crystal	space group	method	remark	electron effective mass m* [m_e]
MgTiRhAl	F-43m	LAK	-	1.38
Al3PAsSb	P3m1	PBEsol	doubtful: the gap is so narrow that the bands may be inverted	0.35
TiGe3N4O2	P1	HSE06	doubtful	1.53
CuYMgAsP	No. 8	HSE12+SOC	doubtful	0.45
thallium tin fluoride TlSnF<sub>3</sub>	No. 148	rVV10	-	1.03
CsNCO	No. 160	WC	-	0.52
calcium bismuth tin oxide CaBi<sub>2</sub>SnO<sub>6</sub>	No. 146	r²SCAN	-	0.93
cesium vanadium manganese fluoride Cs<sub>2</sub>VMnF<sub>6</sub>	No. 225	PBEsol	doubtful: two programs disagree under PBEsol	6.30
Hf<sub>2</sub>N<sub>2</sub>Se	No. 194	HSE06	-	0.40
CaAl2P2	R-3m	HLE17	-	0.46
lithium aluminum tin oxide LiAlSn<sub>2</sub>O<sub>6</sub>	No. 146	r²SCAN	-	0.34
Mo4Sn3PbO16	R3	r²SCAN	-	4.63
RbKAuAs	P21/m	r2SCAN+D3(BJ)-ATM	-	0.32
strontium lanthanum tantalum selenide Sr<sub>2</sub>LaTaSe<sub>6</sub>	No. 148	r²SCAN	doubtful	0.47
magnesium cadmium zinc telluride MgCd<sub>2</sub>Zn<sub>2</sub>Te<sub>5</sub>	No. 44	r²SCAN	-	0.12
Al<sub>2</sub>GeS	No. 122	HSE06	-	0.32
BeInAlSeS3	P1	mBEEF	-	0.29
francium indium telluride FrInTe<sub>2</sub>	No. 194	r²SCAN	-	0.31
BiCdCaK<sub>2</sub>Sb	No. 24	PBEsol	-	0.08
CdSiS<sub>3</sub>	No. 148	vdW-DF-C09	-	0.45
lithium barium copper antimonide LiBa<sub>2</sub>CuSb<sub>2</sub>	No. 187	PBEsol	doubtful: the gap is so narrow that the bands may be inverted	0.31
cesium rubidium bismuth fluoride CsRb<sub>2</sub>BiF<sub>6</sub>	No. 146	PBEsol	-	1.40
Li<sub>5</sub>PO	No. 123	MS0	-	0.51
HfZr2SnC4	P3m1	HLE17	-	0.62